Calculations on the N_O-V_Sc complex in C-type scandium oxide (charge +2, C1 symmetry, local vibrational mode: the 2nd highest of 3, an asymmetric O-N-O stretch) with r²SCAN (remark: its lab check passed, but had no case like this) yield a harmonic wavenumber of 1227 cm-1, a harmonic wavenumber (¹⁵N in place of ¹⁴N at the defect's N) of 1202 cm-1 and a harmonic wavenumber (¹⁸O in place of ¹⁶O at an O 1.27 Å from the defect's N) of 1207 cm-1.
With LAK + Landauer transport, we obtain for a 52.2°-misoriented bicrystal of CsCl-type IrAl with Ir replaced by Al at the asymmetric Σ75 (3 -4 0)/(2 -11 10) interface (2.98 antisites per square nanometer, most stable of the structures examined) (remark: the same calculation in r2SCAN missed its lab check on pure metals' clean boundaries; a lower structure may exist; may not be converged) a specific resistance of 11.8 fΩ m², a mean electron reflection probability of 76.9 % and a Landauer conductance per area of 0.06502 ×10¹⁵ S/m².
Calculations on the point defect Cu_i in wurtzite gallium nitride [P63mc] (charge state +1, free-carrier scattering neglected, defect concentration 1 × 10²⁰ cm⁻³, directionally averaged) with HSE06 (partly with r²SCAN force constants) + T-matrix and Boltzmann transport (remark: the same calculation in r2SCAN missed its lab check on dopants that give free carriers; the defect's scattering is probably a little low) yield a lattice thermal conductivity at 200 K of 167 W/(m K), a lattice thermal conductivity at 400 K of 87.0 W/(m K) and a lattice thermal conductivity at 600 K of 62.1 W/(m K).
Calculations on the etch step (*Si)2(*SiH)Si(OH) + HF(g) → (*Si)(*SiH)SiF(OH) + *SiH (HF breaking the Si-Si back bond) on Si(100)-(2×1), with one OH and one H on each dimer, and every OH on the same side of the row (1.18 nm² cell) with transition-state theory on RPBE//r²SCAN+rVV10 (remark: r2SCAN+rVV10 missed its lab check on barriers) yield a log10 of the rate of crossing the barrier in s⁻¹ (from the gas at 1 Torr, per free site, 25 °C) of -21.8, a log10 of the rate of crossing the barrier in s⁻¹ (from the gas at 1 Torr, per free site, 250 °C) of -11.2, a log10 of the rate of crossing the barrier in s⁻¹ (from the gas at 1 Torr, per free site, 600 °C) of -5.4, a log10 of the rate constant of crossing the barrier in s⁻¹ (from the adsorbed state, 25 °C) of -17.3, a log10 of the rate constant of crossing the barrier in s⁻¹ (from the adsorbed state, 250 °C) of -4.2 and a log10 of the rate constant of crossing the barrier in s⁻¹ (from the adsorbed state, 600 °C) of 2.8.
With rev-vdW-DF2, we obtain for conversion of surface-bound cyclo[C(CHC)CH(O)CHCCHCH] to cyclo[C(CHC)CH(O)CHCCCH] by O adatoms, with OH* as co-product, on Ru(10-11) (remark: this method missed its lab check) an activation barrier from the separately adsorbed reactants of 1.95 eV.
Calculations on an O atom (bonded to 2 In and 1 Ga at 1.83 to 2.18 Å) in low-density a-InGaZnO4 model with ρ = 5.24 g·cm⁻³ (undefected host, quenched structure no. 4) with HSE06 on r²SCAN geometries (remark: such values missed their lab check; a learned potential made the glass) yield a quadrupole coupling C_Q of ¹⁷O of 5.50 MHz.
With r²SCAN+rVV10, we obtain for the reaction P-O + NH3 → P-NH2 + H-O of one molecule with one P-O bond in phosphosilicate glass with one P to eight Si (modelled as Si32P4O74) (at one 1.55 Å bond picked as typical, with the attacked P bonded to 4 O, and the leaving O to 1 P and 1 Si at an angle of 147° to the bond, in the product) (remark: the glass is a bond-switching model) a distance from the attacked P to the leaving O of 2.84 Å, a distance from the attacked P to the molecule's N of 1.61 Å, a distance from the molecule's N to the transferred H of 3.08 Å and a distance from the leaving O to the transferred H of 0.97 Å.
With ωB97M-V//ωB97X-D3(BJ), we obtain for gaseous CH3CH2CH2CH2CH2CH2NH (remark: not checked against measurements) an adiabatic ionization energy (the cation is rearranged) of 5.07 eV.
With RPBE, we obtain for Ni-site Cl at the (110) twin boundary in NiSi (MnP structure type) (A = 0.68 nm² per solute) (remark: not checked against measurements; the solute relaxes over 1 Å off that site) a segregation energy from a substitutional site in bulk NiSi (negative if bound) (most stable site) of -1.16 eV.
Calculations on a shorted capacitor of tetragonal (P4mm) KNbO3 (001) between VN(001) electrodes (17 cation planes thick, ending in KO, rock-salt VN strained to fit the film, abrupt single-domain model, polarity named as it started) with LDA on r²SCAN+rVV10 geometries (remark: not checked against measurements; the film lost most of its polarization as it relaxed; carriers spilled into the film in r2SCAN+rVV10, so barriers and fields reflect a pinned band edge, not the interface; rough, as the potential in the film isn't linear) yield an out-of-plane electric field in the film (negative if it opposes the polarization) of -0.1 MV/cm.
With r²SCAN+rVV10, we obtain for the reaction Zr-O + H2O → Zr-OH + H-O of one molecule with one Zr-O bond in ZrO2 (amorphous) (single typical site: bond length 2.02 Å, Zr under attack with 7 O neighbors, departing O with 3 Zr neighbors and angles to the bond of 107° and 145°) (remark: a learned potential made the glass; other bonds change too) a zero-point correction to the energy of the molecule beside the bond before it reacts (relative to the free gas and the empty glass) of 0.07 eV.
Calculations on the point defect N_O in monoclinic hafnium oxide [P21/c] (charge 0, spin 1/2, on the O site with 3 Hf at a mean 2.08 Å, about C1 symmetry, nucleus: Hf with 6 O at 2.05 to 2.27 Å and 1 N at 2.11 Å, 2.11 Å from the atom with the most spin) with r²SCAN on HSE06 geometries (remark: this charge is never the stable one) yield a net spin on the atom (in its Voronoi cell) of 0.003 electrons.
With rev-vdW-DF2, we obtain for an ordered monolayer of the carboxylic acid C7H6O2 (R-COOH → RCOO* + ½ H2, R = phenyl) on clean Co(0001) single-crystal surface (packing density 4.76 molecules/nm², 2 per supercell) (remark: this kind of calculation missed its lab check; such tilts were far too large) a mean tilt of the tails from the surface normal of 1 degrees.
With r²SCAN+rVV10//rev-vdW-DF2, we obtain for WO2(C2H5)Cl adsorbed on the W (110) facet (remark: the same calculation in rev-vdW-DF2 missed its lab check; some starts fell apart, so it may be short-lived) a formation energy (against W(s), CH4(g), HCl(g), H2O(g) and H2(g)) of -2.80 eV.
With r²SCAN+SOC + a Boltzmann size-effect model, we obtain for fcc iridium (Fuchs–Sondheimer p = 0, no grain-boundary scattering, averaged over orientations) (remark: not checked against measurements) a square-wire resistivity at 295 K (5 nm wide) of 13.0 μΩ cm, a square-wire resistivity at 295 K (10 nm wide) of 9.05 μΩ cm, a square-wire resistivity at 295 K (20 nm wide) of 7.10 μΩ cm and a square-wire resistivity at 295 K (50 nm wide) of 5.99 μΩ cm.
With r²SCAN+rVV10, we obtain for cubic zinc-blende AlN with 12.5% of the cations substituted by Mg and 12.5% by Hf (0 GPa, Al36Mg6Hf6N48 quasirandom supercell, single configuration) a mean Bader charge of Al of 2.49 e, a mean Bader charge of Hf of 2.29 e, a mean Bader charge of Mg of 1.69 e and a mean Bader charge of N of -2.36 e.
With LAK + defect scattering theory, we obtain for the point defect P_Co in CoSi (cobalt monosilicide) [P213] (remark: not checked against measurements; only the initial slope, as a whole at.% may add far less; may not be converged with the cell's size) a residual resistivity in the dilute limit of 2760 μΩ cm per at.%.
With HSE06, we obtain for N_O in amorphous Ga-Zn oxide (Ga:Zn = 1:5) (parent site O, CN = 4: Ga (1.82 Å), Zn (1.96, 2.02, 2.38 Å)) (remark: a learned potential made the glass; not checked against measurements, and a related check on crystals missed; one site in one model) a reaction energy of filling the O vacancy (negative if favourable) (from ½N2, charge 0 when empty and -1 when filled, Fermi level at the conduction band minimum) of 0.08 eV and a reaction energy of filling the O vacancy (negative if favourable) (from ½N2, charge +2 when empty and -1 when filled, Fermi level at the conduction band minimum) of -1.41 eV.
Calculations on OH adsorbed on Mo(110) already carrying 5.3 Br adatoms per square nanometre (lateral cell area: 1.12 nm²) with rev-vdW-DF2 (remark: this method missed its lab check on clean surfaces) yield a formation energy (against H2O(g) and H2(g)) of -1.04 eV and a change in adsorption energy from the clean surface (positive if weaker) of 0.37 eV.
Calculations on the gas-phase reaction SeMe(iPr) → SeMe + iPr with CCSD(T)//PBE0-D3(BJ) yield a bond dissociation enthalpy at 298 K of 255.6 kJ/mol.
With HSE06 on r²SCAN geometries, we obtain for an O atom (bonded to 3 In and 1 Zn at 2.09 to 2.23 Å) in amorphous In-Ga-Zn oxide (In:Ga:Zn = 3:1:1) (defect-free, quenched sample 4) (remark: such values missed their lab check; a learned potential made the glass) a quadrupole coupling C_Q of ¹⁷O of 4.00 MHz.
Calculations on O-doped Σ3 (111)[1-10] symmetric tilt grain boundary of fcc Cu (A = 0.66 nm² per solute) with RPBE (remark: the same calculation in r2SCAN missed its lab check) yield a segregation energy from an interstitial site in bulk Cu (negative if bound) (most stable site) of -0.08 eV.
With PBEsol on rescaled r²SCAN geometries, we obtain for a free-standing 0.79 nm diameter [111] nanowire of TiN [Fm-3m] (38 atoms per repeat, as Ti19N19) a density of states at the Fermi level of 0.898 states/(eV atom).
With RPBE//r²SCAN+rVV10, we obtain for the reaction Cl* + H* → HCl(g) (recombinative desorption) at neighbouring atoms of two dimers in one row (Ge-Cl and Ge-H) on H-passivated Si0.75Ge0.25(001)-2×1, except at the reaction site, pseudomorphic to Si with −1.0% in-plane strain (lateral cell area of 2.36 nm²) (remark: not checked against measurements; one random arrangement of the alloy) a reaction energy (to the separated products) of 1.94 eV.
With ωB97X-D3(BJ), we obtain for the gas-phase silylation Pt(acac)2 + Si2H6 → Pt(SiH3)(acac) + SiH3OC(CH3)(CHC(CH3)(O)) (acac: acetylacetonate) (remark: a species has a lower, rearranged form) a reaction entropy at 298 K and 1 bar of 61.4 J/(mol K) and a zero-point contribution to the reaction enthalpy of -5.1 kJ/mol.
Calculations on the point defect Fe_i in beta-silicon nitride (charge +1, spin 3/2, about S6 symmetry, nucleus: Si with 4 N at 1.72 to 1.76 Å, 3.47 Å from the atom with the most spin, mean of 6 alike) with DD-PBE0 on HSE06 geometries (remark: the isotropic part lacks core polarization) yield an isotropic ²⁹Si hyperfine coupling a of 0.89 MHz and an axial ²⁹Si hyperfine coupling b (A∥ = a + 2b) of -0.35 MHz.
Calculations on the reaction O-H* + Ru(EtCp)2 → O-Ru(EtCp)* + EtCpH (Ru(EtCp)2 = bis(ethylcyclopentadienyl)ruthenium) at a full inhibitor layer of (dimethylamino)trimethylsilane (bound by SiMe3(NMe2) + H* → SiC3H9* + C2H7N; 2.7 per nm²), less one molecule per cell, on amorphous Al2O3 with 7.2 OH per nm² (1.11 nm² cell) with r²SCAN+rVV10 (remark: an unconfirmed saddle; one patch of a glass that a learned potential made; the slab has a lower form) yield a reacting H-C distance at the transition state of 1.25 Å, a reacting Ru-O distance at the transition state of 2.12 Å, a reacting O-H distance at the transition state of 1.38 Å, a reacting Ru-C distance at the transition state (shortest of 5) of 2.22 Å and a reacting Ru-C distance at the transition state (longest of 5) of 2.91 Å.
With r²SCAN+rVV10, we obtain for a top Al atom (originally bonded to 4 F and 2 O) carrying 2 H (the surface has 2 F fewer) on a-AlOF (1.39 nm² supercell with the surface rebuilt) (remark: a state may be metastable; one site of one small amorphous model) a Bader charge of the Al atom of 2.51 e, a total Bader charge of the ligands of -1.52 e, an outward displacement of the Al atom of 0.02 Å, a length of the Al atom's shortest bond to the surface of 1.83 Å and a number of the Al atom's remaining bonds to the surface of 4.
Calculations on Br_Te at the (111) intrinsic stacking fault in ZnTe (zinc telluride) [F-43m] (defect charge of +1) with HSE06 on r²SCAN geometries (remark: not checked against measurements) yield a segregation energy (on the site nearest the fault plane, negative if bound, from the side of the polar fault on which the guest's energy is lower) of -0.005 eV.
With HSE06 on r²SCAN geometries, we obtain for an In atom (bonded to 5 O; 3.16 Å from the defect) at interstitial H (charge -1; as H on metal; nearest metals Zn at 1.7 Å, In at 2.1 Å, Zn at 2.3 Å, Ga at 2.6 Å and In at 3.2 Å) in amorphous oxide with a metal composition of In:Ga:Zn = 1:1:2 (remark: such values missed their lab check, which had only other elements; a learned potential made the glass; usually not the lowest form at this charge) a quadrupole coupling C_Q of ¹¹⁵In of -180 MHz.
Calculations on an O atom (in C4H11O3Si; bonded to C and Si) of the adsorbed product of the step O-Si(OEt)3* + H2O → O-Si(OH)(OEt)2* + EtOH (earlier: Si(OEt)4 binds at O-H and loses OEt as EtOH) on silanol-terminated SiO2 (α-cristobalite, (101) face) with 4.9 single ≡Si–OH sites per nm² (surface coverage 0.61 nm⁻²) with r²SCAN ΔSCF on r²SCAN+rVV10 geometries (remark: not checked against measurements; the product may have lower forms) yield a core-level O 1s binding-energy shift (relative to O bonded to C and Si in gaseous Si(OEt)4) of 0.37 eV, an initial-state part of the O 1s shift (relative to O bonded to C and Si in gaseous Si(OEt)4) of 0.85 eV and a final-state (screening) part of the O 1s shift (relative to O bonded to C and Si in gaseous Si(OEt)4) of -0.48 eV.
With r²SCAN with semicore states, we obtain for an O atom (bonded to 1 In and 3 Zn at 1.91 to 2.34 Å) in amorphous oxide of In and Zn in the atomic ratio 1:1 (undefected host, quenched structure no. 1) (remark: such values missed their lab check; a learned potential made the glass) a quadrupole coupling C_Q of ¹⁷O of 3.23 MHz.